Calculated properties

LiCuAg<sub>2</sub>ZrSe<sub>4</sub> (space group P-42m, tetragonal)
functional: SevenNet-0 (machine-learned potential)
VRH shear modulus G: 13.19 GPa
aggregate Young's modulus Y (VRH): 35.13 GPa
max. Γ phonon freq. (computed cell): 234.9 1/cm
polycrystalline Poisson's ratio ν (Hill average): 0.331
polycrystalline longitudinal sound velocity: 3.206 km/s
polycrystalline shear wave velocity: 1.610 km/s

Ru5Ni2Al7 (space group P4/mmm), Co substituting for Ru (next to 8 Al, 2 Ni and 4 Ru), 10% Co
functional: PBEsol
DOS within ~0.4 eV of E<sub>F</sub>: 0.538 states/eV per atom

stannite Cu<sub>2</sub>CdGeTe<sub>4</sub>, magnesium-for-copper substitution, 1-in-8 replacement
functional: HSE06
remark: doubtful: it includes the strain energy of another functional's geometry
energy of substitution: -0.54 eV

Y<sub>2</sub>NbVO<sub>8</sub> (space group I-4m2, tetragonal)
functional: PET-MAD-S 1.6 (machine-learned potential)
polycrystalline shear wave velocity: 3.270 km/s
θ<sub>D</sub> from elastic constants: 454.0 K